Calculated properties

crystal & space group & theory & result & measured \\
\hline
niobium titanium nitride (NbTi$_4$N$_5$) & I4/mmm, no. 139 & DFT-r2SCAN & volumetric mass density 6.027 g cm⁻³; average nearest-neighbor distance ⟨d$_{NN}$⟩ 2.106 Å; unit cell dimension a 3.026 Å; lattice parameter c 21.32 Å; average Nb-site bond length (6 nearest neighbors) 2.155 Å & - \\
yttrium silver selenide (YAgSe$_2$) & R-3m, no. 166 & DFT-r2SCAN & volumetric mass density 6.098 g cm⁻³; average nearest-neighbor distance ⟨d$_{NN}$⟩ 2.883 Å; unit cell dimension a 4.150 Å; lattice parameter c 19.43 Å; average Y-site bond length (6 nearest neighbors) 2.875 Å & YAgSe2 (orthorhombic, AgErSe2 type, P212121): density = 5.79 g/cm³ (X-ray density) \\